| Compound | Space group | Functional | Result |
|---|---|---|---|
| BaSrMg$_{4}$ | F$\bar{4}$3m | DFT-r2SCAN | elastic stiffness constant C$_{11}$ 40.6 GPa; elastic stiffness constant C$_{12}$ 16.9 GPa; elastic stiffness constant C$_{44}$ 17.1 GPa |
| La$_{3}$Mg$_{4}$Rh$_{4}$ | Immm | DFT-r2SCAN | elastic stiffness constant C$_{11}$ 105 GPa; elastic stiffness constant C$_{12}$ 67.8 GPa; elastic stiffness constant C$_{13}$ 70.1 GPa; elastic stiffness constant C$_{22}$ 110 GPa; elastic stiffness constant C$_{23}$ 47.5 GPa; elastic stiffness constant C$_{33}$ 98.9 GPa |